PBE run on rock salt praseodymium phosphide finished: density = 5.42 g/cm³, states at Fermi level = 0.11 per eV per atom; vs observed: density = 5.72 g/cm³